Computed values

diamond (carbon), vacancy neighboring Si at a substitutional site, charge 0, spin 1, about D3d symmetry, nucleus: C with 4 C at 1.52 to 1.55 Å, 1.52 Å from the atom with the most spin, mean of 12 alike / HSE06 / isotropic ¹³C hyperfine coupling a: -2.64 MHz / axial ¹³C hyperfine coupling b (A∥ = a + 2b): 1.02 MHz / net spin on the atom (in its Voronoi cell): 0.009 electrons / net s spin on the atom (in its PAW sphere): -0.001 electrons / net p spin on the atom (in its PAW sphere): 0.006 electrons
4H-SiC [P63mc], F on C's site next to vanadium (V, which isn't a vacancy) on Si's site, 4H polytype, charge -1, spin 3/2, on the hexagonal site of Si and the quasi-cubic site of C, about Cs symmetry, nucleus: C with 3 Si at 1.84 to 1.85 Å and 1 V at 2.13 Å, 2.13 Å from the atom with the most spin, mean of 2 alike / HSE06 / isotropic ¹³C hyperfine coupling a: -9.48 MHz / axial ¹³C hyperfine coupling b (A∥ = a + 2b): -0.33 MHz / net spin on the atom (in its Voronoi cell): 0.001 electrons / net s spin on the atom (in its PAW sphere): -0.005 electrons / net p spin on the atom (in its PAW sphere): -0.021 electrons